- NbVRu2Sb2 (#6): r²SCAN electron effective mass perpendicular to the ab plane 0.46 m_0, m_e* along b 0.50 m_0, m_e* along a 0.51 m_0
- Na3Pa2NbN6 (#12): r2SCAN shifted to the HSE06 gap theoretical blueshift of the absorption onset from the bandgap 0.53 eV, lowest photon energy with direct absorption coefficient α_dir ≥ 10 μm⁻¹ 3.09 eV, α_dir(589 nm) 0.00 per μm, limiting efficiency of a 0.5-micrometre-thick solar cell based on the direct absorption spectrum 6.0 %
- Fe2OF3 (Cmcm): r2SCAN+U m_e* along c 1.8 m_0, m_e* along a 31 m_0, m_e* along b 40 m_0
- Ta4Cr3 (#191): r²SCAN average volume per atom 15.4 Å³ per atom
- BaSn2S5 (#56): r2SCAN+rVV10 m_e* along b 0.34 m_0, m_e* along a 0.40 m_0, m_e* along c 1.2 m_0
- Sr3Mg2Sn9 (#71): r²SCAN product of resistivity and electron mean free path along the least favourable axis 25.9 ×10⁻¹⁶ Ω m²
- Ca2Zn4InGe3 (#115): r²SCAN (remark: metallic, and in good metals electrons carry most of the heat) Pugh's ductility index (B/G) 2.04, longitudinal elastic wave velocity (v_l) 4.39 km/s, speed of sound (transverse waves) 2.39 km/s, average sound velocity 2.67 km/s, θ_D 293 K, κ_L,min 0.70 W/(m·K)
- sulfuryl fluoride (#92): r2SCAN+rVV10 main component V_zz of the EFG tensor at S -11.5 ×10²¹ V/m², quadrupole asymmetry parameter for sulfur 0.29, S quadrupolar coupling constant C_Q (absolute value) 19.3 MHz, highest nuclear quadrupole resonance frequency of sulfur 9.78 MHz, main component V_zz of the EFG tensor at O 12.0 ×10²¹ V/m², quadrupole asymmetry parameter for oxygen 0.18
- Sc4Rh2PtAu (#166): r²SCAN mean imaginary dielectric constant ε₂ due to interband transitions at wavelengths of 800 to 2500 nm 17
- RbLiWO4 (Cc): r²SCAN energy separation ΔE to the next valence band 0.00 eV
- Sr2AgBi (P4/mmm): r2SCAN+rVV10 intraband plasma frequency 3.04 eV, rms electron group velocity at E_F 6.21 ×10⁵ m/s, electrical resistivity times electron MFP 35.9 ×10⁻¹⁶ Ω m², lowest plasma frequency ω_p 2.13 eV, maximum plasma energy ħω_p 4.31 eV, ρ_0λ along the best axis 19.4 ×10⁻¹⁶ Ω m²
- La3RhPd2InSn2 (#38): r²SCAN interband contribution to ε_2 at 0.5 eV 36, interband contribution to ε_2 at 0.75 eV 27, interband contribution to ε_2 at 1 eV 23, interband contribution to ε_2 at 1.25 eV 24, interband contribution to ε_2 at 1.5 eV 24, interband contribution to ε_2 at 2 eV 18
- CsLi2(SH)3 (P21/m): r²SCAN Li quadrupolar coupling constant C_Q (absolute value) 0.055 MHz, highest nuclear quadrupole resonance frequency of lithium 0.031 MHz
- KNpF6 (P-31c): r2SCAN shifted to the HSE06 gap lowest photon energy with direct absorption coefficient α_dir ≥ 1 μm⁻¹ 6.53 eV, theoretical blueshift of the absorption onset from the bandgap 2.96 eV, lowest photon energy with direct absorption coefficient α_dir ≥ 10 μm⁻¹ 6.67 eV, α_dir(589 nm) 0.00 per μm, limiting efficiency of a 0.5-micrometre-thick solar cell based on the direct absorption spectrum 0.0 %
- AuV2S4 (Imm2): r²SCAN average volume per atom 19.4 Å³ per atom
- SrThP2S8 (P42/mbc): r2SCAN+rVV10 average Bader volume per Sr atom 19.1 Å3, average Bader volume per Th atom 20.3 Å3, average Bader volume per P atom 10.0 Å3, average Bader volume per S atom 29.7 Å3